Crystal, Space group, System, Theory, Remark, Highest-frequency Γ mode without LO–TO splitting [cm⁻¹]
NaSr₂TaS₆, "Fm3̄m, no. 225", -, SevenNet-l3i5 (machine-learned potential), without LO-TO splitting, 404
NbNiSi2, Pmm2, -, PET-OMat-S (machine-learned potential), without LO-TO splitting, 442
BaPbO₂, "P4/mmm, no. 123", -, MACE-MPA-0 (machine-learned potential), without LO-TO splitting, 255
Ta₂Mo₂O₁₁, "R3̄m, no. 166", at 4 GPa, PBE+D3(BJ), without LO-TO splitting, 1050